Computed values

## AlMeCl2 adsorbed on bare monoclinic ZrO2(-111), coverage 0.75 per nm², intact
r2SCAN+rVV10 results
remark: not checked against measurements; counts from the monomer, though the vapour can be largely dimers
adsorption energy (negative if bound): -3.33 eV

## SiH3(NMe2) adsorbed on Ir(111), with a quarter layer of O in fcc hollows (2×2), adsorbed without dissociation, 0.98/nm²
rev-vdW-DF2 results
remark: not checked against measurements; at best metastable, as a reacted form is lower in r2SCAN+rVV10
adsorption energy (negative if bound): -1.18 eV

## SiMe3(NMe2) adsorbed on bare monoclinic WO3(001), adsorbed without dissociation, 0.92/nm²
HSE06-D3//r2SCAN+rVV10 results
remark: not checked against measurements
adsorption energy (negative if bound): -1.02 eV

## Cl_ad on Mo(321)
rev-vdW-DF2 results
remark: this method missed its lab check
adsorption energy E_ads (negative = bound): -4.70 eV
E_f (vs. HCl(g), H₂(g)): -2.42 eV